| Crystal | Case | Theory | Remark | Change in out-of-plane polarization from 0 to 1 MV/cm, for the softer sign of the field [μC/cm2] | Capacitive energy density at 1 MV/cm (E ⊥ film plane, softer bias direction) [J/cm³] |
|---|---|---|---|---|---|
| TiO₂:Zr (rutile, 1 Zr_Ti in 8 f.u.) | (101) film clamped to the lattice of MoO2, space group P1, the ideal rutile cell's axes, single domain at 0 K and fixed strain | r2SCAN+rVV10 with PBEsol's Born charges and ε∞ | this method missed its lab check; for one orientation of the dopants; the cell is polar, so this may be a frozen ferroelectric's response; r2SCAN+rVV10 missed a lab check of how strain shifts anatase's soft mode; undoped rutile TiO2 comes out much too soft | 12.97 | 6.53 |
| rock-salt MgO with 1 Be for Mg in 16 formula units | (111) film at -1% biaxial strain, space group Cm, pseudocubic axes a ≤ b ≤ c, single domain at 0 K and fixed strain | DFT (LDA) | not checked against measurements; r2SCAN+rVV10 missed a lab check of how strain shifts anatase's soft mode; r2SCAN+rVV10 misses the rise in permittivity seen in real (Be,Mg)O films | 0.83 | 0.42 |
| perovskite SrTiO3 with 1 Hf for Ti in 4 formula units | (111) film at -2% biaxial strain, space group P1, pseudocubic axes a ≤ b ≤ c, single domain at 0 K and fixed strain | DFT (LDA) | the same calculation in r2SCAN+rVV10 missed its lab check; for one orientation of the dopants; seems to include a switch that may be irreversible; the cell is polar, so this may be a frozen ferroelectric's response; r2SCAN+rVV10 missed a lab check of how strain shifts anatase's soft mode; omits the quantum motion that keeps real SrTiO3 non-polar | 18.31 | 4.19 |